1. Pd2AuAl (P4/mmm, No. 123): r²SCAN+SOC DOS within ~0.2 eV of E_F 0.293 states/eV per atom, mean Fermi speed 8.284 10⁵ m/s